DFT results

According to LDA, MgAl2O4 spinel [Fd-3m] (-1% uniaxial strain along [110]) has an energy relative to the unstrained cell of 0.885 meV/atom and a uniaxial stress, positive in tension of -2.845 GPa.

According to GFN1-xTB (tight binding), β-Si$_3$N$_4$ (+0.5% (0001) biaxial strain) has an energy relative to the unstrained cell of 0.731 meV/atom and a mean in-plane stress, positive in tension of 2.045 GPa.

According to PET-OMAD-S (machine-learned potential), 4H-SiC (+3% (10-10) biaxial strain, out-of-plane dimension fixed) has an energy relative to the unstrained cell of 30.20 meV/atom and a mean in-plane stress, positive in tension of 14.70 GPa.

According to GFN1-xTB (tight binding), tungstenite (WS$_2$) [P6$_3$/mmc] (under uniaxial strain of -3% in the [1-100] direction) (remark: doubtful: it relaxed to a cell whose proportions differ from the given one's by over 8%) has an energy relative to the unstrained cell of 10.11 meV/atom and a uniaxial stress, positive in tension of -6.493 GPa.

At the r2SCAN level, BeZnSeTe [Pmm2] (+2.4% uniaxial strain along [001]) shows an energy relative to the unstrained cell of 2.709 meV/atom and a uniaxial stress, positive in tension of 1.655 GPa.

According to PET-OMat-S (machine-learned potential), Ni2AuGa [P4/mmm] (+2.4% biaxial strain in the (001) plane) has an energy relative to the unstrained cell of 7.694 meV/atom and a mean in-plane stress, positive in tension of 3.421 GPa.

At the r2SCAN+D3(BJ) level, tetragonal BaCu$_2$O$_2$ [I4$_1$/amd] (strained +3% in shear between [100] and [001]) shows an energy relative to the unstrained cell of 0.833 meV/atom and a shear stress of 0.546 GPa.

According to r2SCAN, chalcopyrite MgSiAs$_2$ (+3% (001) biaxial strain, out-of-plane dimension fixed) has an energy relative to the unstrained cell of 18.61 meV/atom and a mean in-plane stress, positive in tension of 3.989 GPa.

At the PBEsol level, tetragonal TiPd$_2$ [I4/mmm] (under uniaxial strain of +2% in the [100] direction) (remark: doubtful) shows an energy relative to the unstrained cell of -4.656 meV/atom.

According to BEEF-vdW, hexagonal Cs$_2$AgAuTe$_2$ [P-6m2] (under uniaxial strain of -1% in the [0001] direction) has an energy relative to the unstrained cell of 0.359 meV/atom and a uniaxial stress, positive in tension of -0.258 GPa.

According to r2SCAN, Mg3ZnO4 [C2/m] (+0.8% biaxial strain in the (010) plane) has an energy relative to the unstrained cell of 1.401 meV/atom and a mean in-plane stress, positive in tension of 3.100 GPa.

According to r2SCAN+rVV10, tetragonal ordered Sr$_{0.75}$Ca$_{0.25}$Br$_2$ [I4/mmm] (under uniaxial strain of +3% in the [001] direction) has an energy relative to the unstrained cell of 5.609 meV/atom and a uniaxial stress, positive in tension of 1.823 GPa.

According to r2SCAN, CoAs2 [P21/c] (-1% uniaxial strain along [010]) has an energy relative to the unstrained cell of 1.617 meV/atom and a uniaxial stress, positive in tension of -3.398 GPa.

According to OFR2, L12 TiPd$_3$ (under uniaxial strain of -1.5% in the [111] direction) has an energy relative to the unstrained cell of 3.328 meV/atom and a uniaxial stress, positive in tension of -4.814 GPa.

At the r2SCAN level, Mg2Zn2SSe3 [P3m1] (-2% uniaxial strain along [11-20]) shows an energy relative to the unstrained cell of 1.930 meV/atom and a uniaxial stress, positive in tension of -1.324 GPa.

According to GFN1-xTB (tight binding), cubic ordered Ge$_{0.5}$Si$_{2.5}$N$_4$ [F-43m] (under uniaxial strain of +1.6% in the [111] direction) has an energy relative to the unstrained cell of 3.263 meV/atom and a uniaxial stress, positive in tension of 7.043 GPa.

According to PET-MAD-S 1.6+D3(BJ) (machine-learned potential), layered lithium cobalt oxide [R-3m, No. 166] (+2.4% axial strain in the [1-100] direction) has an energy relative to the unstrained cell of 4.387 meV/atom and a uniaxial stress, positive in tension of 7.478 GPa.

According to BEEF-vdW, rock-salt SnTe (under uniaxial strain of +3% in the [110] direction) has an energy relative to the unstrained cell of 4.465 meV/atom and a uniaxial stress, positive in tension of 1.404 GPa.

According to r2SCAN+D3(BJ), tetragonal AgCuCdSiSe$_4$ [I-4] (under uniaxial strain of +3.6% in the [110] direction) has an energy relative to the unstrained cell of 5.263 meV/atom and a uniaxial stress, positive in tension of 2.012 GPa.

According to PBEsol, trigonal YScAlN$_3$ [P3m1] (under uniaxial strain of -1.6% in the [1-100] direction) has an energy relative to the unstrained cell of 2.826 meV/atom and a uniaxial stress, positive in tension of -4.980 GPa.

According to LDA, tetragonal Ga$_2$SiSe [I-42d] (+0.5% (100) biaxial strain) has an energy relative to the unstrained cell of 0.299 meV/atom and a mean in-plane stress, positive in tension of 0.474 GPa.

According to PET-OMAD-S (machine-learned potential), rock-salt InN [Fm-3m] (-1% uniaxial strain along [111]) has an energy relative to the unstrained cell of 1.172 meV/atom and a uniaxial stress, positive in tension of -2.952 GPa.

At the PBEsol level, tetragonal B$_2$AsSb [P-4m2] (strained +1.5% in shear between [100] and [001]) shows an energy relative to the unstrained cell of 1.319 meV/atom and a shear stress of 1.790 GPa.

At the vdW-DF2 level, monoclinic ordered Sn$_{0.5}$Ge$_{0.5}$Se$_2$ [C2] (under uniaxial strain of -3% in the [100] direction) shows an energy relative to the unstrained cell of 1.577 meV/atom and a uniaxial stress, positive in tension of -0.543 GPa.

According to PET-OMAD-S (machine-learned potential), CdZn4S3Te2 [R3m] (-0.75% biaxial strain in the (11-20) plane) has an energy relative to the unstrained cell of 0.842 meV/atom and a mean in-plane stress, positive in tension of -0.764 GPa.

According to PET-OMat-S (machine-learned potential), chalcopyrite AgAlS$_2$ [I-42d] (-1.2% (110) biaxial strain) has an energy relative to the unstrained cell of 1.963 meV/atom and a mean in-plane stress, positive in tension of -1.227 GPa.

According to PET-OMAD-S (machine-learned potential), orthorhombic InAl$_3$P$_3$Sb [Pmm2] (-1.5% (001) biaxial strain) has an energy relative to the unstrained cell of 3.133 meV/atom and a mean in-plane stress, positive in tension of -1.445 GPa.

At the r2SCAN level, rhombohedral MgGa$_2$HfO$_6$ [R3] (under uniaxial strain of -1.2% in the [11-20] direction) shows an energy relative to the unstrained cell of 1.103 meV/atom and a uniaxial stress, positive in tension of -2.782 GPa.

At the bond-order (force field) level, ZnTe [F-43m] (+0.75% shear strain between [110] and [001]) shows an energy relative to the unstrained cell of 0.128 meV/atom and a shear stress of 0.185 GPa.

At the Stillinger-Weber (force field) level, tetragonal ordered CdS$_{0.5}$Se$_{0.5}$ [P-4m2] (+4.5% (110) biaxial strain) shows an energy relative to the unstrained cell of 31.85 meV/atom and a mean in-plane stress, positive in tension of 4.087 GPa.

According to PET-OMAD-S (machine-learned potential), Cd4SeTe3 [Pm] (-1% biaxial strain in the (001) plane) has an energy relative to the unstrained cell of 1.191 meV/atom and a mean in-plane stress, positive in tension of -0.590 GPa.

According to SevenNet-0 (machine-learned potential), orthorhombic TaNbGe [Fmmm] (under uniaxial strain of -1% in the [001] direction) has an energy relative to the unstrained cell of 0.528 meV/atom and a uniaxial stress, positive in tension of -1.000 GPa.